{"formula": "BaTiO3", "sg": "P-3m1", "xc": "r2SCAN+SOC", "valence-band spin splitting [meV]": 0.00, "spin-splitting coefficient αVB [eV Å]": 0.00, "spin-splitting energy ΔE (CB) [meV]": 0.00, "conduction-band spin-splitting constant α [eV Å]": 0.00}
{"formula": "C4H14Al2N2O10P2", "sg": "P21/c, #14", "xc": "r2SCAN+SOC", "valence-band spin splitting [meV]": 0.00, "spin-splitting coefficient αVB [eV Å]": 0.00, "spin-splitting energy ΔE (CB) [meV]": 0.00, "conduction-band spin-splitting constant α [eV Å]": 0.00}
{"formula": "C12H8F2N2", "sg": "P21/c, #14", "xc": "r2SCAN+SOC", "valence-band spin splitting [meV]": 0.00, "spin-splitting coefficient αVB [eV Å]": 0.00, "spin-splitting energy ΔE (CB) [meV]": 0.00, "conduction-band spin-splitting constant α [eV Å]": 0.00}
{"formula": "K2AcNpO6", "sg": "P21/c, #14", "xc": "r2SCAN+SOC", "valence-band spin splitting [meV]": 0.00, "spin-splitting coefficient αVB [eV Å]": 0.00, "spin-splitting energy ΔE (CB) [meV]": 0.00, "conduction-band spin-splitting constant α [eV Å]": 0.00}
{"formula": "ordered Mg0.2Cd0.8Te", "sg": "R3m, #160", "xc": "r2SCAN+SOC", "valence-band spin splitting [meV]": 0.00, "spin-splitting energy ΔE (CB) [meV]": 0.00, "conduction-band spin-splitting constant α [eV Å]": 0.11}
{"formula": "BaSb2O4", "sg": "C2/m, #12", "xc": "r2SCAN+SOC", "valence-band spin splitting [meV]": 0.00, "spin-splitting coefficient αVB [eV Å]": 0.00, "spin-splitting energy ΔE (CB) [meV]": 0.00, "conduction-band spin-splitting constant α [eV Å]": 0.00}
{"formula": "LiPdIO6", "sg": "P-31c, #163", "xc": "r2SCAN+SOC", "valence-band spin splitting [meV]": 0.00, "spin-splitting coefficient αVB [eV Å]": 0.00, "spin-splitting energy ΔE (CB) [meV]": 0.00, "conduction-band spin-splitting constant α [eV Å]": 0.00}
{"formula": "TlBr3", "sg": "C2/m", "xc": "r2SCAN+SOC", "valence-band spin splitting [meV]": 0.00, "spin-splitting coefficient αVB [eV Å]": 0.00, "spin-splitting energy ΔE (CB) [meV]": 0.00, "conduction-band spin-splitting constant α [eV Å]": 0.00}
{"formula": "CaAg2PdF6", "sg": "C2/m, #12", "xc": "r2SCAN+SOC", "valence-band spin splitting [meV]": 0.00, "spin-splitting coefficient αVB [eV Å]": 0.00, "spin-splitting energy ΔE (CB) [meV]": 0.00, "conduction-band spin-splitting constant α [eV Å]": 0.00}
{"formula": "K3Na3SnBr8", "sg": "R-3m, #166", "xc": "r2SCAN+SOC", "valence-band spin splitting [meV]": 0.00, "spin-splitting coefficient αVB [eV Å]": 0.00, "spin-splitting energy ΔE (CB) [meV]": 0.00, "conduction-band spin-splitting constant α [eV Å]": 0.00}
{"formula": "parakeldyshite (Na2ZrSi2O7)", "xc": "r2SCAN+SOC", "valence-band spin splitting [meV]": 0.00, "spin-splitting coefficient αVB [eV Å]": 0.00, "spin-splitting energy ΔE (CB) [meV]": 0.00, "conduction-band spin-splitting constant α [eV Å]": 0.00}
{"formula": "RbLaZnBr6", "sg": "P-31c, #163", "xc": "r2SCAN+SOC", "valence-band spin splitting [meV]": 0.00, "spin-splitting coefficient αVB [eV Å]": 0.00, "spin-splitting energy ΔE (CB) [meV]": 0.00, "conduction-band spin-splitting constant α [eV Å]": 0.00}